DFT results

Calculations on the etch step (*Br)(*SbH)GaBr2 → the surface without it + GaBr3(g) (GaBr3 leaving; once the site has reacted with 3 HBr) on (110)-oriented GaSb with a clean surface (surface area of 1.58 nm² per cell) with ωB97M-V//r²SCAN+rVV10 (remark: not checked against measurements; no saddle was found) yield an activation energy of 1.50 eV.